DFT results

DFT-r2SCAN gives MgSO4 (Pnma) an E_hull of 10 meV atom⁻¹, a cohesive energy of the solid of 4.78 eV per atom and a ρ_calc of 2.86 g cm⁻³. Experiment gives MgSO4 (orthorhombic) a density of 2.908 g/cm³ (calculated crystallographic density). Experiment gives MgSO4 (phase not stated) a cohesive energy of 2708.1 kJ/mol (298.15 K, atomisation enthalpy at 298 K).